Simulation summary

Within r²SCAN + SOC, SrV2O6 (P-31m, #162) is found to have a valence-band spin splitting of 0.00 meV, a valence-band spin-splitting coefficient α of 0.00 eV Å, a conduction-band spin splitting of 0.00 meV and a SOC-induced spin-splitting parameter α (conduction band) of 0.00 eV Å.
C14H13PS (P21, #4) was studied in r²SCAN + SOC, where its valence-band spin splitting equals 18 meV and its conduction-band spin splitting equals 0.00 meV.
Within r²SCAN + SOC, RbNpO4 (P21/c, #14) is found to have a valence-band spin splitting of 0.00 meV, a valence-band spin-splitting coefficient α of 0.00 eV Å, a conduction-band spin splitting of 0.00 meV and a SOC-induced spin-splitting parameter α (conduction band) of 0.00 eV Å.
Ba2MgUS6 (P21/c, #14) was studied in r²SCAN + SOC, where its valence-band spin splitting equals 0.00 meV, its valence-band spin-splitting coefficient α equals 0.00 eV Å, its conduction-band spin splitting equals 0.00 meV and its SOC-induced spin-splitting parameter α (conduction band) equals 0.00 eV Å.
Within r²SCAN + SOC, Al2Se5 (I4/m, #87) is found to have a valence-band spin splitting of 0.00 meV, a valence-band spin-splitting coefficient α of 0.00 eV Å, a conduction-band spin splitting of 0.00 meV and a SOC-induced spin-splitting parameter α (conduction band) of 0.00 eV Å.
Within r²SCAN + SOC, C14H8Se2 (P21/c, #14) is found to have a valence-band spin splitting of 0.00 meV, a valence-band spin-splitting coefficient α of 0.00 eV Å, a conduction-band spin splitting of 0.00 meV and a SOC-induced spin-splitting parameter α (conduction band) of 0.00 eV Å.
AcInTeO6 (P-31c, #163) was studied in r²SCAN + SOC, where its valence-band spin splitting equals 0.00 meV, its valence-band spin-splitting coefficient α equals 0.00 eV Å, its conduction-band spin splitting equals 0.00 meV and its SOC-induced spin-splitting parameter α (conduction band) equals 0.00 eV Å.
ordered Ba2AuAs0.5P0.5 (P2/m, #10) was studied in r²SCAN + SOC, where its valence-band spin splitting equals 0.00 meV, its valence-band spin-splitting coefficient α equals 0.00 eV Å, its conduction-band spin splitting equals 0.00 meV and its SOC-induced spin-splitting parameter α (conduction band) equals 0.00 eV Å.
RbAuPSeS2 (C2/m) was studied in r²SCAN + SOC, where its valence-band spin splitting equals 0.00 meV, its valence-band spin-splitting coefficient α equals 0.00 eV Å, its conduction-band spin splitting equals 0.00 meV and its SOC-induced spin-splitting parameter α (conduction band) equals 0.00 eV Å.
CsB5O8 (Pnma, #62) was studied in r²SCAN + SOC, where its valence-band spin splitting equals 0.00 meV, its valence-band spin-splitting coefficient α equals 0.00 eV Å, its conduction-band spin splitting equals 0.00 meV and its SOC-induced spin-splitting parameter α (conduction band) equals 0.00 eV Å.
LaAuO3 (Pbcm) was studied in r²SCAN + SOC, where its valence-band spin splitting equals 0.00 meV, its valence-band spin-splitting coefficient α equals 0.00 eV Å, its conduction-band spin splitting equals 0.00 meV and its SOC-induced spin-splitting parameter α (conduction band) equals 0.00 eV Å.
Within r²SCAN + SOC, C20H18 (C2, #5) is found to have a valence-band spin splitting of 0.00 meV and a conduction-band spin splitting of 0.00 meV.
Within r²SCAN + SOC, NaI3O8 (P-4) is found to have a valence-band spin splitting of 0.00 meV, a conduction-band spin splitting of 90 meV and a SOC-induced spin-splitting parameter α (conduction band) of 0.53 eV Å.
Within r²SCAN + SOC, TlBa2NpO6 (C2/m) is found to have a valence-band spin splitting of 0.00 meV, a valence-band spin-splitting coefficient α of 0.00 eV Å, a conduction-band spin splitting of 0.00 meV and a SOC-induced spin-splitting parameter α (conduction band) of 0.00 eV Å.
Within r²SCAN + SOC, Cs3PdH7 (P4/mbm, #127) is found to have a valence-band spin splitting of 0.00 meV, a valence-band spin-splitting coefficient α of 0.00 eV Å, a conduction-band spin splitting of 0.00 meV and a SOC-induced spin-splitting parameter α (conduction band) of 0.00 eV Å.
Within r²SCAN + SOC, AuRhO2 (P63/mmc, #194) is found to have a valence-band spin splitting of 0.00 meV, a valence-band spin-splitting coefficient α of 0.00 eV Å, a conduction-band spin splitting of 0.00 meV and a SOC-induced spin-splitting parameter α (conduction band) of 0.00 eV Å.
Within r²SCAN + SOC, Rb2KYCl6 (P21/c) is found to have a valence-band spin splitting of 0.00 meV, a valence-band spin-splitting coefficient α of 0.00 eV Å, a conduction-band spin splitting of 0.00 meV and a SOC-induced spin-splitting parameter α (conduction band) of 0.00 eV Å.
AgCoSe2 (R3m, #160) was studied in r²SCAN + SOC, where its valence-band spin splitting equals 0.00 meV, its valence-band spin-splitting coefficient α equals 0.05 eV Å and its conduction-band spin splitting equals 3 meV.
Within r²SCAN + SOC, Ca2AcSbO6 (Pc, #7) is found to have a valence-band spin splitting of 31 meV and a conduction-band spin splitting of 0.00 meV.
Within r²SCAN + SOC, ordered KBa0.5Ca0.5Cl3 (P21/c, #14) is found to have a valence-band spin splitting of 0.00 meV, a valence-band spin-splitting coefficient α of 0.00 eV Å, a conduction-band spin splitting of 0.00 meV and a SOC-induced spin-splitting parameter α (conduction band) of 0.00 eV Å.
Within r²SCAN + SOC, HfCoAs (F-43m) is found to have a valence-band spin splitting of 6 meV, a valence-band spin-splitting coefficient α of 0.11 eV Å and a conduction-band spin splitting of 0.00 meV.
YbAl2Cl8 (I41/acd) was studied in r²SCAN + SOC, where its valence-band spin splitting equals 0.00 meV, its valence-band spin-splitting coefficient α equals 0.00 eV Å, its conduction-band spin splitting equals 0.00 meV and its SOC-induced spin-splitting parameter α (conduction band) equals 0.00 eV Å.
Within r²SCAN + SOC, ZnSeO3 (C2/m, #12) is found to have a valence-band spin splitting of 0.00 meV, a valence-band spin-splitting coefficient α of 0.00 eV Å, a conduction-band spin splitting of 0.00 meV and a SOC-induced spin-splitting parameter α (conduction band) of 0.00 eV Å.
Within r²SCAN + SOC, RbK2CdBr5 (I4/mcm, #140) is found to have a valence-band spin splitting of 0.00 meV, a valence-band spin-splitting coefficient α of 0.00 eV Å, a conduction-band spin splitting of 0.00 meV and a SOC-induced spin-splitting parameter α (conduction band) of 0.00 eV Å.